Computed values

* diamond (carbon), I on a lattice site (I$_{C}$), charge state +1, free-carrier scattering neglected: HSE06 (partly with r2SCAN force constants) + T-matrix and Boltzmann transport (remark: the same calculation in r2SCAN missed its lab check on dopants that give free carriers; from a small supercell, whose images affect the defect strongly; the force constants are rough) number density of defects degrading the 300 K lattice thermal conductivity by 10% 6.9e+17 per cm³, number density of defects degrading the 300 K lattice thermal conductivity by 50% 1e+19 per cm³
* the gas-phase reaction Zr(iBu)(OMe)3 → Zr(OMe)3 + iBu: a collision-limit estimate on r2SCAN-D4//PBE0-D3(BJ) (remark: not checked against measurements) log10 of the upper limit to the high-pressure-limit rate constant (s⁻¹) at 200 °C -8.2, log10 of the upper limit to the high-pressure-limit rate constant (s⁻¹) at 300 °C -3.2, log10 of the upper limit to the high-pressure-limit rate constant (s⁻¹) at 400 °C 0.3
* added Ir atom in a-SiN:H (H content 20 at.%), average of the lowest-energy sites of the cells: HSE06 on r2SCAN geometries (remark: not checked against measurements; the glass is a bond-switching model) ε(+3/+1) − E$_{v}$ 0.54 eV, ε(+1/-1) − E$_{v}$ 2.33 eV
* the aqueous oxidation of the Ge-H bond of Ge(SiH3)2(OH)-H (a cluster model of SiGe) by HO2⁻, 3 further explicit waters, etchant at 1 mol/L, multistep oxidation: LC-ωPBE-D3(BJ)/SMD//B3LYP-D4 (remark: this method missed its lab check) G(reactant complex) − G(separated reactants) at 25 °C 22.5 kJ/mol, relative Gibbs energy of the intermediate adduct (25 °C, separated reactants taken as zero) 19.7 kJ/mol, Gibbs free energy change from the free reactants to the second transition state (H–O bond forms as the Ge–H and O–O bonds break) at 25 °C 142.4 kJ/mol, relative free energy of the product complex (PC) at 25 °C, with the sum of the isolated reactants set to zero -357.1 kJ/mol
* 2L α-In$_{2}$Se$_{3}$ (tetrahedral sides outward, AbBcA/BaCcB → AbBcA/CbAaC sliding), biaxial strain of +2%, stacking sequence read from the bottom up, capital letters denote anions: r2SCAN+rVV10 (remark: not checked against measurements; a change to the β form may be easier than sliding) activation energy for interlayer sliding 25.37 meV per unit cell, areal sliding energy barrier 1.736 meV/Å^2
* dissociative attachment process e + CFCl$_{2}$I → I + CFCl$_{2}$⁻ in the gas phase: CCSD(T)//ωB97X-D3(BJ) (remark: not checked against measurements) thermochemical reaction threshold ΔE(0 K) -0.23 eV
* free-standing (0001) film of 2 cation layers cut from hexagonal (P-3m1) La2O3, indexed with a = 3.9 Å, b = 3.9 Å, c = 6.1 Å, no adsorbates: HSE06 on r2SCAN+rVV10 geometries (remark: this method missed its lab check; the k-mesh can miss a band edge) ionization energy (IE) from the bulk VBM to the mean vacuum level of the two faces 6.70 eV
* tantalum trialuminide (Al$_{3}$Ta) (space group #139), TiAl3-type (D0_22), 0.2 at.% Ta-rich: r2SCAN + dilute-defect thermodynamics (remark: this method missed its lab check on diffusion in compounds; a lower path may exist) Q$_{eff}$(V_Ta, ⟂ c, 300 °C) = E$_{f}$ + E$_{m}$ 6.97 eV, Q$_{eff}$ for basal-plane diffusion via divacancies at 300 °C, E$_{f}$ + E$_{m}$ 6.21 eV
* low-density non-crystalline InGaZnO$_{4}$ (mass density 4.75 g/cm³), O atom (bonded to 2 In, 1 Ga and 1 Zn; 3.09 Å from the defect) at an O vacancy (charge 0; the missing O was bonded to 1 In and 3 Zn; nearest metals Zn at 1.6 Å, In at 1.6 Å, Zn at 2.3 Å, Zn at 3.0 Å and Zn at 3.1 Å): r²SCAN (remark: not checked against measurements; a learned potential made the glass; includes a lasting rearrangement of the glass; with the core hole its sign may differ) initial-state O 1s core-level binding energy shift relative to the O average in the defect-free film 0.10 eV, initial-state O 1s core-level binding energy shift relative to the same atom in the defect-free structure -0.03 eV
* P6_3mc GaN with a substitutional O_N concentration of 9.2×10²⁰ cm⁻³ (2.08% of N sites), periodic dopants in the neutral charge state, lattice vectors of the r2SCAN-relaxed undoped host, spin-orbit effects omitted: r²SCAN (remark: not checked against measurements) rms electron–defect scattering matrix element of the dopant multiplied by supercell volume Ω, for q = 0.61 Å⁻¹ at 1.21 eV from the conduction band edge 110 eV Å³
* orthorhombic antipolar ZrO$_{2}$ (space group No. 61, Pbca) containing magnesium on 3.12% of its cation sites and charge-balancing oxygen vacancies on 1.56% of its O sites, epitaxial constraint: polar phase (111), biaxial strain -1%, orientation of lowest energy for this phase, 1 SQS, Zr$_{31}$MgO$_{63}$: r²SCAN (remark: not checked against measurements) pseudocubic short-axis length 5.036 Å, intermediate axis length of the pseudocubic unit cell 5.090 Å, longest pseudocubic lattice parameter 5.253 Å
* H interstitial in amorphous In-Ga-Zn-O (In:Ga:Zn = 2:1:3): DD-PBE0 (remark: a learned potential made the glass; not checked against measurements) σ[ε(+1/-1)] over sites (q = -1: hydride only) 0.18 eV
* α-cristobalite SiO2(101) with 4.9 single silanols per nm², etch step (*O)3Si(CF3) + H2O(g) → (*O)3Si(OH) + CHF3(g) (H2O replacing CF3), 1.63 nm² cell: HSE06-D3(BJ)//r2SCAN+rVV10 with a CCSD(T) cluster correction (remark: not checked against measurements) E$_{ads}$ = E(surface + reactant) − E(surface) − E(reactant) -0.54 eV, energy of the separated products relative to the separated reactants -1.58 eV, energy of the adsorbed products relative to the separated reactants -1.84 eV, desorption energy E$_{des}$ of the volatile product 0.27 eV
* monoclinic hafnium dioxide, S on the O site (S$_{O}$), O site surrounded by 3 Hf atoms averaging 2.08 Å away, m$_{tot}$(q = +8) = 0 μB, m$_{tot}$(q = +7) = 1 μB: r²SCAN (remark: it has rearranged away from the named sites; the same atoms are lower as another defect; one charge is never the lowest (negative U); an unsure charge correction; from an extrapolated curve; such values missed their lab check) E(q = +8, R$_{eq}$ of q = +7) − E(q = +8, R$_{eq}$ of q = +8) 3.26 eV
* gallium(III) nitride (GaN), Li on the Ga site (Li$_{Ga}$), charge +1, spin 3/2, about Cs symmetry, nucleus: Ga with 4 N at 1.92 to 1.95 Å, 1.95 Å from the atom with the most spin, mean of 4 alike: PBEsol on HSE06 geometries (remark: a lower, rearranged state exists; the ground state is unsure; the isotropic part lacks core polarization) A$_{iso}$(⁶⁹Ga) -25.1 MHz, Ga-69 dipolar hyperfine constant A$_{dip}$ (A∥ = A$_{iso}$ + 2A_dip) 0.64 MHz
* LuOs$_{2}$Si$_{2}$ (space group #139): r2SCAN+SOC + Boltzmann transport (remark: the same calculation in r2SCAN missed its lab check) electron mean free path in the a direction at 295 K, as the ρλ product over the electron-phonon resistivity 5.18 nm, c-axis electron mean free path at 295 K, ρλ/ρ$_{ph}$ 4.66 nm, electron mean free path along [100], weighted by contribution to the current, at 295 K 5.73 nm, electron mean free path along [001], weighted by contribution to the current, at 295 K 4.96 nm
* rhodium monosilicide (RhSi) (space group #62), V_Si–H complex, hydrogen with 3 Rh in its first coordination shell: r²SCAN nearest H–Rh separation 1.79 Å, d(H–V_Si) with the vacancy at the nearest ideal Si site 1.09 Å
* amorphous GaZnO_x (Ga/Zn = 1/2), O atom (neighbours Zn at 1.90 Å (which has 4 O), Ga at 1.97 Å (5 O), Zn at 2.02 Å (4 O), Zn at 2.24 Å (4 O)), quenched, defect-free, sample ID 2: HSE06 ΔSCF on r2SCAN geometries (remark: not checked against measurements; a learned potential made the glass) O 1s chemical shift in binding energy, referenced to the average of all O sites in the defect-free film 0.24 eV
* gaseous Ni(CO)2(thf), name: dicarbonyl(tetrahydrofuran)nickel: B2GP-PLYP-D3(BJ)//ωB97X-D3(BJ) (remark: not checked against measurements; the double hybrid and the other functionals disagree; spin-contaminated) AEA (anion consists of loosely bound fragments) -2.15 eV, VDE of the anion (dissociated into weakly bound fragments) -0.90 eV
* reaction Al(CH3CH(CH2)CH3)2(acac)* → Al(CH3CH(CH2)CH3)2* + acac* on Al-terminated θ-CuAl2(001), acac: acetylacetonate: r2SCAN+rVV10//rev-vdW-DF2 (remark: the same calculation in rev-vdW-DF2 missed its lab check; DFT didn't follow the whole path) energy barrier for the surface reaction from the adsorbed initial state 1.47 eV, transition-state energy relative to the gas-phase reactant -0.57 eV
* SiI$_{4}$(a) → SiI$_{3}$(a) + I(a) on the Si-terminated (10$\bar{1}$2) face of NbSi$_{2}$: r2SCAN+rVV10//rev-vdW-DF2 (remark: the same calculation in rev-vdW-DF2 missed its lab check; it probably has a faster way to split) energy barrier for the surface reaction from the adsorbed initial state 0.32 eV, transition-state energy relative to the gas-phase reactant -0.54 eV
* gas-phase dissociation AlCl(NMe2)⁺ → Al(NMe2) + Cl⁺: ωB97M-V//ωB97X-D3(BJ) (remark: not checked against measurements) D(0 K) 9.19 eV
* aqueous conversion of [B(C2H3O2)(OH)2] (trigonal planar, singlet, ligand bound by 1 carboxyl O) to [B(C2H3O2)(OH)2(H2O)] (tetrahedral, singlet, ligand bound by 1 carboxyl O), balanced by liquid water; ligand, in any protonation state: acetate: LC-ωPBE-D3(BJ)/SMD//B3LYP-D4 with no outer waters (remark: not checked against measurements) ΔG° at 25 °C 26.0 kJ/mol
* gas-phase ion-pair formation e⁻ + GeMe3(StBu) → GeMe3⁺ + StBu⁻ + e⁻: r2SCAN-D4//ωB97X-D3(BJ) (remark: not checked against measurements) thermochemical reaction threshold ΔE(0 K) 7.65 eV
* gaseous Si(OMe)3(dmae), dmae: 2-dimethylaminoethoxo: PBE0-D3(BJ) dipole moment of the molecule, μ 1.19 D, HOMO energy, E$_{HOMO}$ -6.19 eV, computed E$_{LUMO}$ − E$_{HOMO}$ 6.00 eV, E$_{ZPE}$ 720.3 kJ/mol, absolute entropy at 298 K (standard state) 572 J/(mol K), harmonic wavenumber of the strongest infrared band 1156 1/cm
* Si(100)-(2×1), with one H on each dimer atom, etch step H2O2(g) → H2O (near the surface, with no covalent bond to it) + O (on its neighbour Si), with the surface's Si-Si parted (the first reaction of H2O2 near the C-Si dimer bond of (*Si)2(*SiH)CH; C in place of the reacting Si atom), 1.18 nm² cell: HSE06-D3(BJ)//r2SCAN+rVV10 (remark: r2SCAN+rVV10 missed its lab check on barriers; another bond may react more easily) activation energy from the adsorbed state 0.95 eV, TS energy relative to separated reactants 0.61 eV, reverse activation energy 2.51 eV, overall barrier height, max(E$_{j}$ − E$_{i}$) for state j after state i 0.95 eV
* gaseous InF2, name: indium difluoride: ωB97M-V//ωB97X-D3(BJ) (remark: not checked against measurements) vertical ionisation energy (VIE) 10.09 eV, IE_ad 8.99 eV, electron affinity (vertical) 2.74 eV, electron affinity (adiabatic) 3.17 eV, VDE (anion) 3.51 eV
* amorphous 1:1:2 indium-gallium-zinc oxide, O atom (neighbours Ga at 1.95 Å (which has 4 O), In at 2.08 Å (6 O), In at 2.12 Å (5 O), Zn at 2.43 Å (4 O); 2.47 Å from the defect) at interstitial H (charge -1; as H on metal; nearest metals Zn at 1.7 Å, Ga at 1.7 Å, Zn at 2.9 Å, Zn at 3.0 Å and In at 3.3 Å): HSE06 on r2SCAN geometries (remark: such values missed their lab check; a learned potential made the glass; usually not the lowest form at this charge; includes a lasting rearrangement of the glass) electric quadrupole coupling constant C_Q of the O-17 nucleus 3.47 MHz, EFG tensor asymmetry 0.51
* the gas-phase dissociation TaCl4(OiPr)⁻ → TaCl4 + OiPr⁻: ωB97M-V//ωB97X-D3(BJ) (remark: not checked against measurements) D(0 K) 4.62 eV
* Cu$_{7}$Cd$_{4}$As (space group #58), r2SCAN-relaxed structure, c < a < b: r2SCAN+SOC + Boltzmann transport with a constant relaxation time (remark: the same calculation in r2SCAN missed its lab check on Hall coefficients for a constant mean free path; a component's sign depends on the scattering that is assumed) weak-field ordinary Hall coefficient at 295 K with the magnetic field along the a axis -0.250 ×10⁻¹⁰ m³/C, low-field Hall coefficient R$_{0}$ for H ∥ b at T = 295 K 0.550 ×10⁻¹⁰ m³/C, low-field ordinary Hall coefficient R$_{H}$ at 295 K for B ∥ c -0.323 ×10⁻¹⁰ m³/C, orientation-averaged normal Hall coefficient at 295 K (low field, negative for n-type conduction) -0.008 ×10⁻¹⁰ m³/C
* interstitial H in amorphous Ga-Zn oxide (Ga:Zn = 5:1), 174-atom sample no. 4, Fermi level at the conduction band minimum, against ½H2: HSE06 (relaxed in HSE06) (remark: a learned potential made the glass; the activation energy is too high, to judge by measurements) formation energy of the most stable site plus percolation barrier for migration, charge +1 1.23 eV
* hydroxylated ($\bar{1}$11) surface of monoclinic ZrO$_{2}$ with 4.5 bridging OH groups per nm², Cl atom (bonded to Zr of the surface; accepting an H bond from O; one of 2 alike) of reacted SiH2Cl2 (split into SiH2 (on O) and 2 × Cl (on Zr)), adsorbed at an areal density of 0.75/nm²: PBEsol ΔSCF on r2SCAN+rVV10 geometries (remark: its lab check passed, but had no case like this; other products may be lower) BE(Cl 2p3/2) relative to E$_{vac}$ of the surface prior to adsorption (single-line experimental calibration) 202.35 eV